K3Sc2PuS6 (C2/m)
functional: r²SCAN shifted to the HSE06 gap
refractive index at 589 nm nearly normal to the ab plane: 2.13
real part of the refractive index at 589 nm with the electric field 3° off the a axis: 2.37
n (E ∥ b, λ = 589 nm): 2.38

Dy2CBrCl (P3m1)
functional: r²SCAN+rVV10
cell volume per atom: 22.5 Å^3/atom

LaAu3Ge (Cm, No. 8)
functional: DFT-r2SCAN
principal EFG component Vzz at the La site: -2.36 ×10²¹ V/m²
La-site field-gradient asymmetry parameter: 0.37
magnitude of e²qQ/h at the La site: 11.8 MHz
position of the highest-frequency peak in the lanthanum NQR spectrum: 2.48 MHz
principal EFG component Vzz at the Ge site: 2.15 ×10²¹ V/m²
Ge-site field-gradient asymmetry parameter: 0.56

BaMgCuGe2 (I-4m2, No. 119)
functional: DFT-r2SCAN
⟨ε2^inter⟩ (800–2500 nm): 14

GeS (germanium monosulfide) (P212121, No. 19)
functional: DFT-r2SCAN
remark: elastically unstable
stiffness matrix element C11: 66.1 GPa
stiffness matrix element C12: 4.3 GPa
stiffness matrix element C13: 0.9 GPa
stiffness matrix element C22: 52.1 GPa
stiffness matrix element C23: 9.6 GPa
stiffness matrix element C33: 47.4 GPa

SrMg2Au2 (P4/mmm, No. 123)
functional: DFT-r2SCAN
cell volume per atom: 23.7 Å^3/atom

NaYCu2P2 (P-3m1)
functional: DFT-HSE06
theoretical E_gap: 0.00 eV

BaZn2F7 (Cmmm, No. 65)
functional: DFT-r2SCAN
formation enthalpy: -2.77 eV per atom

Cs3ScU2Se6 (C2/m)
functional: r²SCAN+rVV10
mean Bader effective charge QB of Cs: 0.76 e
mean Bader effective charge QB of Sc: 1.80 e
mean Bader effective charge QB of U: 1.85 e
mean Bader effective charge QB of Se: -1.30 e

BaSrCuGeSi2 (Fmmm)
functional: DFT-r2SCAN
wavelength of the dip in reflectivity: 440 nm
reflectance at the dip: 39 %

HfNiP (P63/mmc)
functional: DFT-r2SCAN
first-neighbor distance r(Ni–P): 2.14 Å
first-neighbor distance r(Hf–Ni): 2.80 Å

Sr(XeF2)3(PF6)2 (C2/m, No. 12)
functional: r²SCAN+rVV10
electron effective mass at 8° from the a axis: 2.7 m_0
effective electron mass in the b direction: 4.8 m_0
me* (8° from c*): 5.3 m_0

K2MgUS4 (P2/m, No. 10)
functional: r²SCAN+rVV10 shifted to the HSE06 gap
589 nm refractive index for polarization 35° off the c-axis: 2.08
real part of the refractive index at 589 nm with the electric field 17° off the a axis: 2.22
n (E ∥ b, λ = 589 nm): 2.40

LaMgGa3 (Cmcm, No. 63)
functional: DFT-r2SCAN
imaginary part of the dielectric constant due to interband transitions at 3 eV: 15
imaginary part of the dielectric constant due to interband transitions at 5 eV: 7.4

Ca2ScNbO6 (C2/m, No. 12)
functional: DFT-r2SCAN
theoretical E_gap: 3.63 eV

PrPdZn (P-62m, No. 189)
functional: DFT-r2SCAN
5d orbital population per Pr atom (occupied states): 2.4
centre of gravity of the occupied Pr 5d states with respect to the Fermi energy: -2.24 eV
4d orbital population per Pd atom (occupied states): 9.3
centre of gravity of the occupied Pd 4d states with respect to the Fermi energy: -3.41 eV
3d orbital population per Zn atom (occupied states): 10
centre of gravity of the occupied Zn 3d states with respect to the Fermi energy: -7.25 eV

Ca2Ni2In (Cmmm, No. 65)
functional: DFT-r2SCAN
real permittivity ε′ at 633 nm: -6.3
imaginary part of the dielectric constant at a wavelength of 633 nm: 15

Sr2CoN2 (C2/m, No. 12)
functional: DFT-HSE06
theoretical minimum vertical gap between the valence and conduction bands: 1.89 eV

SrLaPd4Si4 (P4/mmm, No. 123)
functional: DFT-r2SCAN
mean Bader effective charge QB of Sr: 1.39 e
mean Bader effective charge QB of La: 1.59 e
mean Bader effective charge QB of Pd: -0.75 e
mean Bader effective charge QB of Si: 0.01 e

CsVF5 (C2/c, No. 15)
functional: r²SCAN+U
electron effective mass along c: 32 m_0

Er5Ga3 (P63/mcm)
functional: DFT-r2SCAN
net non-4f magnetic moment: 0.83 μB per formula unit
magnetisation excluding the 4f contribution: 0.048 T
P(EF) in % without 4f magnetic moments: 1

Zr5Si2P2 (Cmce, No. 64)
functional: DFT-r2SCAN
Fermi-level DOS projected onto Zr 4d orbitals (per eV per Zr atom): 0.44
Fermi-level DOS projected onto Si 3p orbitals (per eV per Si atom): 0.058
Fermi-level DOS projected onto P 3p orbitals (per eV per P atom): 0.057

La8MgCu2 (C2/m, No. 12)
functional: DFT-r2SCAN
absorption cross section per particle volume (C_abs/V) for a small sphere immersed in water, 400 to 700 nm: 19 μm²/μm³
absorption cross section per particle volume (C_abs/V) for a small sphere immersed in water, 700 to 1350 nm: 3.9 μm²/μm³

Pt3In (P63/mmc, No. 194)
functional: DFT-r2SCAN
spectral width of the indefinite-permittivity range: 0.00 eV
⟨ε2^inter⟩ (800–2500 nm): 48